Calculated properties

Calculations on Li₂SrNb₂O₇ (Cmcm) (-1% uniaxial strain along [010]) with DFT (PBEsol) yield a calculated band gap E_g of 1.8 eV. With PBE+U, we obtain for Sr₅V₂SbO₁₀ (Cm) a V/N of 15 Å³ per atom. Calculations on MgZnCl4 (P2/m) (on the lattice of MgCdCl4) with PBE+D3(BJ) yield a lowest ω_opt(Γ) (< 0 if imaginary) of 84.00 1/cm, a direction-averaged optical dielectric constant of 3.081 and a long-wavelength refractive index n_∞ averaged over polarisation directions of 1.755. Measurements on unstrained Cu2PbGeS4 (trigonal) find a band gap of 1.55 eV. With LAK, we obtain for Cu₂PbGeS₄ (I-4) (-1.2% biaxial strain in the (001) plane) a calculated band gap E_g of 1.1 eV. With vdW-DF-C09, we obtain for CoAu₂AgSn₄ (P2/m) (remark: doubtful: it includes the strain energy of another functional's geometry) a formation energy from the elements of 0.0 eV/atom. Calculations on Cd2SeTe (R3m) with DFT (PBE) yield a V/N of 33 Å³ per atom. Calculations on GeSn₅ (P3m1) with DFT (PBEsol) yield a V/N of 33 Å³ per atom. With CHGNet 0.3.0 (machine-learned potential), we obtain for ScGaAl2O6 (R3) a V/N of 10 Å³ per atom. As measured, AlTaO4 (alumotantite, Pbcn) has a density of 7.47 g/cm³. With DFT (PBEsol), we obtain for AlTaO4 (Pnc2) a cell length a of 4.839 angstrom, a length of lattice vector b of 4.589 angstrom, a length of lattice vector c of 5.455 angstrom, a ρ_calc of 7.455 g/cm³, a mean nearest-neighbour distance of 1.891 angstrom and a shortest distance between aluminum and a neighbouring atom of 1.858 angstrom. Calculations on HfMo2N3 (P-6m2) with DFT (PBEsol) yield a V/N of 10 Å³ per atom. Calculations on RuWCN (Pmm2) with MS2 yield a DOS near E_F (about ±0.2 eV) of 0.633 states/eV per atom and a Fermi-surface average of v_F of 3.137 10⁵ m/s. Calculations on LuCu₆Al₆ (Immm) with r2SCAN meta-GGA (remark: doubtful: it includes the strain energy of another functional's geometry) yield a formation energy from the elements of -0.4 eV/atom. With DFT (PBEsol), we obtain for iridarsenite (IrAs₂) (remark: doubtful) a CBM effective mass of 0.42 mₑ. Calculations on ordered In₀.₇₅Ga₀.₂₅As (P-43m) (on the lattice of In3GaP4) with DFT (PBEsol) yield a mean nearest-neighbour distance of 2.443 angstrom and a mean distance between the arsenic site and the 4 closest atoms of 2.499 angstrom. Calculations on Ni₃Cd₃AlAs (Pmm2) with DFT (PBEsol) yield a DOS near E_F (about ±0.2 eV) of 0.377 states/eV per atom. Calculations on spinel LiCr₂O₄ with DFT (PBEsol) yield a calculated band gap E_g of 0.0 eV. Calculations on a sheet of AgBiCl4 with DFT (PBEsol) yield an electron affinity of 4.6 eV. With DFT-LDA, we obtain for LiScF4 (R-3m) (remark: doubtful) a directional harmonic mean hole mass ⟨1/m_h*⟩⁻¹ of 2.481 mₑ. With MACE-MPA-0 (machine-learned potential), we obtain for CoCuAl₂ (P4mm) a V/N of 13 Å³ per atom. With HSEsol, we obtain for BaMgTi₂O₆ (Pmm2) a calculated band gap E_g of 4.2 eV. With DFT (PBEsol), we obtain for ZrTaCu₂ (P4mm) a ρ_calc of 10.56 g/cm³, a mean nearest-neighbour distance of 2.693 angstrom, a cell length a of 4.458 angstrom, a length of lattice vector c of 9.476 angstrom and a mean radius of the first coordination shell around the tantalum site of 2.775 angstrom. Calculations on CdHgBeTe3 (P3m1) (+0.75% uniaxial strain along [1-100]) with RPBE yield a directional harmonic mean hole mass ⟨1/m_h*⟩⁻¹ of 0.160 mₑ. Calculations on PtCoNi₂Si₄ (Pm) (on the lattice of PtPdNi2Si4) with DFT-LDA yield a calculated band gap E_g of 0.0 eV. With r2SCAN meta-GGA, we obtain for AgAu₂Bi (F-43m) a V/N of 21 Å³ per atom.